Calculated properties

LAK on r2SCAN geometries run on reduced-density amorphous InGaZnO4 (ρ = 5.24 g cm⁻³), In atom (neighbours O at 2.09, 2.09, 2.15, 2.15 and 2.25 Å; nearest metal Ga at 2.88 Å; 4.61 Å from the defect) at an O vacancy holding one H (charge 0; as H on metal; the missing O was bonded to 2 In and 2 Zn; nearest metals Zn at 1.8 Å, Zn at 2.0 Å, Ga at 3.3 Å, In at 3.3 Å and In at 3.4 Å) (remark: not checked against measurements; a learned potential made the glass; it may ionize in a larger cell; the isotropic part lacks core polarization; this form is never the stable one in HSE06) finished: isotropic hyperfine constant A_iso of ¹¹⁵In = 78.0 MHz, principal value of A(¹¹⁵In) with the smallest magnitude = 73.0 MHz, second-strongest principal hyperfine coupling to the indium-115 nucleus = 76.0 MHz, principal ¹¹⁵In hyperfine coupling constant of greatest magnitude = 85.0 MHz
LAK on r2SCAN geometries run on amorphous InGaZnO_x (In/Ga/Zn molar ratio 2/3/1), In atom (neighbours O at 2.09, 2.11, 2.16, 2.16 and 2.44 Å; nearest metal Ga at 3.24 Å; 2.3 Å from the defect) at an O vacancy with one H 3.4 Å away (charge 0; as H on metal; the missing O was bonded to 2 In and 2 Ga; the metals nearest to the vacant site are In at 2.2 Å, In at 2.3 Å, Zn at 2.4 Å, In at 2.7 Å and Ga at 3.2 Å) (remark: not checked against measurements; a learned potential made the glass; the isotropic part lacks core polarization; this form is never the stable one in HSE06) finished: isotropic hyperfine constant A_iso of ¹¹⁵In = 1347 MHz, principal value of A(¹¹⁵In) with the smallest magnitude = 1321 MHz, second-strongest principal hyperfine coupling to the indium-115 nucleus = 1322 MHz, principal ¹¹⁵In hyperfine coupling constant of greatest magnitude = 1398 MHz